Simulation summary

Task: estimate the r2SCAN+D3(BJ) result for a neutral selenium-on-tin antisite defect (SeSn) in S3SeSnTi (No. 156) (24-atom host supercell).
Answer: average outward relaxation of the first-neighbor shell around the defect -0.016 Å and largest displacement of a host atom 0.049 Å

Task: estimate the GGA-PBE result for a neutral Ti vacancy (site 2 of 2) in BaSrTi2O6 (R3m) (30-atom cell).
Answer: average outward relaxation of the first-neighbor shell around the defect 0.327 Å and largest displacement of a host atom 0.407 Å

Q: What does GGA-PBEsol give for a neutral antimony vacancy (VSb) (8-fold site) in AgSb3Ta2 (No. 115) (24-atom host supercell)?
A: The average outward relaxation of the first-neighbor shell around the defect is -0.145 Å and the largest displacement of a host atom is 0.358 Å.

Task: estimate the r²SCAN result for a neutral gallium vacancy (VGa) (site 2 of 2) in Ga2InN6Sc3 (No. 8) (24-atom host supercell).
Answer: average outward relaxation of the first-neighbor shell around the defect 0.147 Å and largest displacement of a host atom 0.193 Å

Q: What does GGA-PBEsol give for a neutral aluminum vacancy (VAl) (site 1 of 2) in Al2As5Ga3 (No. 1) (30-atom host supercell)?
A: The average outward relaxation of the first-neighbor shell around the defect is -0.247 Å and the largest displacement of a host atom is 0.300 Å.

Task: estimate the GGA-PBE result for a neutral N-on-C antisite in Hf4CN3 (Pm-3m) (32-atom cell).
Answer: average outward relaxation of the first-neighbor shell around the defect 0.026 Å and largest displacement of a host atom 0.026 Å

Q: What does PBE+D3(BJ) give for a neutral indium vacancy (VIn) (site 1 of 4) in In4SSe3 (No. 156) (32-atom host supercell)?
A: The average outward relaxation of the first-neighbor shell around the defect is -0.760 Å and the largest displacement of a host atom is 1.208 Å.

Q: What does GGA-PBE give for a neutral aluminum vacancy (VAl) in alpha-Al2O3 (40-atom host supercell)?
A: The average outward relaxation of the first-neighbor shell around the defect is 0.163 Å and the largest displacement of a host atom is 0.226 Å.

Q: What does r²SCAN give for a neutral Zr-on-Hf antisite in HfZr2TiN4 (Pmm2) (32-atom cell)?
A: The average outward relaxation of the first-neighbor shell around the defect is 0.035 Å and the largest displacement of a host atom is 0.040 Å.

Q: What does PBE+D3(BJ) give for a neutral antimony vacancy (VSb) in Sb2Se2Te (No. 166) (35-atom host supercell)?
A: The average outward relaxation of the first-neighbor shell around the defect is -0.015 Å and the largest displacement of a host atom is 0.173 Å.

Q: What does r²SCAN give for a neutral phosphorus-on-gallium antisite defect (PGa) in Al2As2GaP (No. 156) (24-atom host supercell)?
A: The average outward relaxation of the first-neighbor shell around the defect is 0.060 Å and the largest displacement of a host atom is 0.080 Å.

Q: What does GGA-PBEsol give for a neutral selenium-on-sulfur antisite defect (SeS) in Cd2SSe (No. 166) (28-atom host supercell)?
A: The average outward relaxation of the first-neighbor shell around the defect is 0.063 Å and the largest displacement of a host atom is 0.067 Å.

Q: What does GGA-PBE give for a neutral Cd-on-As antisite in CaCd2As2 (P-3m1) (30-atom cell)?
A: The average outward relaxation of the first-neighbor shell around the defect is 0.061 Å and the largest displacement of a host atom is 0.158 Å.

Task: estimate the GGA-PBEsol result for a neutral magnesium vacancy (VMg) in Cd2MgO4Zn (No. 6) (32-atom host supercell).
Answer: average outward relaxation of the first-neighbor shell around the defect 0.235 Å and largest displacement of a host atom 0.300 Å

Task: estimate the r²SCAN result for a neutral O vacancy (site 1 of 4) in Sn2GeSiO8 (C2) (24-atom cell).
Answer: average outward relaxation of the first-neighbor shell around the defect -0.059 Å and largest displacement of a host atom 0.444 Å

Task: estimate the GGA-PBE result for a neutral Si-on-Be antisite in BeCdSi2P4 (I-4) (32-atom cell).
Answer: average outward relaxation of the first-neighbor shell around the defect 0.058 Å and largest displacement of a host atom 0.064 Å

Task: estimate the GGA-PBEsol result for a neutral silicon vacancy (VSi) (next to 3 Mo, 1 Nb, 5 Si and 1 W) in MoNbSi6W (No. 42) (27-atom host supercell).
Answer: average outward relaxation of the first-neighbor shell around the defect 0.003 Å and largest displacement of a host atom 0.116 Å

Q: What does r²SCAN give for a neutral nitrogen vacancy (VN) (next to 2 Sc and 4 Y) in N5Sc3Y2 (No. 12) (30-atom host supercell)?
A: The average outward relaxation of the first-neighbor shell around the defect is 0.068 Å and the largest displacement of a host atom is 0.112 Å.

Q: What does GGA-PBEsol give for a neutral sulfur vacancy (VS) in CuGaS4Zn2 (No. 121) (32-atom host supercell)?
A: The average outward relaxation of the first-neighbor shell around the defect is -0.082 Å and the largest displacement of a host atom is 0.630 Å.

Q: What does r²SCAN give for a neutral palladium vacancy (VPd) in Pb2Pd (No. 140) (24-atom host supercell)?
A: The average outward relaxation of the first-neighbor shell around the defect is -0.004 Å and the largest displacement of a host atom is 0.041 Å.

Q: What does GGA-PBEsol give for a neutral chlorine vacancy (VCl) (next to 1 Ge and 1 Hg) in Cl6Cs2GeHg (No. 38) (30-atom host supercell)?
A: The average outward relaxation of the first-neighbor shell around the defect is -0.053 Å and the largest displacement of a host atom is 0.314 Å.

Task: estimate the r²SCAN result for a neutral S vacancy (site 3 of 5) in Hg2Zn3S5 (Cm) (30-atom cell).
Answer: average outward relaxation of the first-neighbor shell around the defect -0.181 Å and largest displacement of a host atom 0.710 Å

Q: What does GGA-PBE give for a neutral aluminum vacancy (VAl) (site 2 of 2) in Al3GaO6 (No. 148) (40-atom host supercell)?
A: The average outward relaxation of the first-neighbor shell around the defect is 0.152 Å and the largest displacement of a host atom is 0.216 Å.

Q: What does PBE+D3(BJ) give for a neutral tungsten vacancy (VW) in MoNbS8W2 (No. 187) (36-atom host supercell)?
A: The average outward relaxation of the first-neighbor shell around the defect is 0.001 Å and the largest displacement of a host atom is 0.304 Å.

Task: estimate the GGA-PBE result for a neutral nitrogen vacancy (VN) (next to 3 Hf and 3 Zr) in Hf3N5Zr2 (No. 12) (30-atom host supercell).
Answer: average outward relaxation of the first-neighbor shell around the defect 0.043 Å and largest displacement of a host atom 0.054 Å

Q: What does r²SCAN give for a neutral phosphorus vacancy (VP) (site 2 of 2) in LaO8P2Y (No. 119) (36-atom host supercell)?
A: The average outward relaxation of the first-neighbor shell around the defect is -0.160 Å and the largest displacement of a host atom is 0.399 Å.

Task: estimate the GGA-PBEsol result for a neutral oxygen vacancy (VO) (site 3 of 5) in H2MgMoO5 (No. 2) (36-atom host supercell).
Answer: average outward relaxation of the first-neighbor shell around the defect -0.032 Å and largest displacement of a host atom 0.318 Å

Q: What does GGA-PBE give for a neutral C vacancy in Zr4CN3 (R-3m) (32-atom cell)?
A: The average outward relaxation of the first-neighbor shell around the defect is 0.075 Å and the largest displacement of a host atom is 0.076 Å.

Q: What does r²SCAN give for a neutral silicon vacancy (VSi) (site 2 of 4) in GePbSi4 (No. 156) (24-atom host supercell)?
A: The average outward relaxation of the first-neighbor shell around the defect is -0.591 Å and the largest displacement of a host atom is 2.178 Å.

Q: What does GGA-PBE give for a neutral sulfur vacancy (VS) (site 1 of 3) in 6H-SZn (36-atom host supercell)?
A: The average outward relaxation of the first-neighbor shell around the defect is -0.169 Å and the largest displacement of a host atom is 0.757 Å.

Task: estimate the r²SCAN result for a neutral Li vacancy in NaLi3H4 (Pm-3m) (32-atom cell).
Answer: average outward relaxation of the first-neighbor shell around the defect 0.234 Å and largest displacement of a host atom 0.263 Å

Q: What does r²SCAN give for a neutral boron vacancy (VB) (next to 4 P) in AsB3P2 (No. 119) (30-atom host supercell)?
A: The average outward relaxation of the first-neighbor shell around the defect is 0.042 Å and the largest displacement of a host atom is 0.060 Å.